[r²SCAN] monoclinic PtTlH4 (platinum thallium hydride) (space group #15): lightness (L*) = 54, CIELAB a* (+ red, − green) = 2, yellowness (b*) = -3, C*ab = 3